First-principles data

HfSn2S6 (space group R-3); rVV10; direction-averaged hole mass mh (harmonic mean) 0.470 m_0; isotropic shear modulus μ (Hill approximation) 18.99 GPa; Hill-averaged Young's modulus 48.31 GPa; elastic modulus C11 108.0 GPa; elastic modulus C12 35.07 GPa
BaNi2O7Pb2 (space group I4/mmm), in the BaNi2Sn2O7 lattice; AM05; density of states within about 0.4 eV of the Fermi energy 0.377 states/eV per atom; spin polarization near the Fermi level -0.75 %; highest spin magnetic moment among all atomic sites 1.072 Bohr magnetons
CCuNb2S2 (space group P3m1), under biaxial strain of -1.5% in the (11-20) plane; DFT-LDA; density of states within about 0.2 eV of the Fermi energy 0.271 states/eV per atom
CdI2-type nickel dioxide, -0.8% uniaxial deformation along [1-100]; DFT-LDA (remark: doubtful: it relaxed to a cell whose proportions differ from the given one's by over 8%; without LO-TO splitting); highest Γ-point phonon frequency 666 cm⁻¹